First-principles data

compound & symmetry & functional & result \\
\hline
MgIrO4 (magnesium iridium oxide) & P2_1/c & r2SCAN & elastic constant (C11) 243 GPa; elastic constant (C12) 139 GPa; elastic constant (C13) 98.2 GPa; elastic constant (C22) 215 GPa; elastic constant (C23) 139 GPa; elastic constant (C33) 302 GPa \\
Ba2SnS4 (barium tin sulfide) & P2_1/c & r2SCAN+rVV10 & elastic constant (C11) 52.4 GPa; elastic constant (C12) 36.1 GPa; elastic constant (C13) 25.5 GPa; elastic constant (C22) 49.5 GPa; elastic constant (C23) 26.1 GPa; elastic constant (C33) 72.0 GPa \\
Sr3Ni4Ge4 (strontium nickel germanide) & I-43m & r2SCAN & elastic constant (C11) 155 GPa; elastic constant (C12) 47.5 GPa; elastic constant (C44) 47.7 GPa \\
Y3IrI3 & P21/m & r2SCAN+rVV10 & elastic constant (C46) -1.4 GPa \\